When GeTa2O6 (space group Cc) is calculated with r²SCAN shifted to the HSE06 gap, the long-wavelength refractive index is 2.24, the ion-clamped dielectric constant is 5.02, the 589 nm refractive index is 2.33, the long-wavelength birefringence is 0.095, the birefringence (λ = 589 nm) is 0.120 and the Abbe coefficient is 18.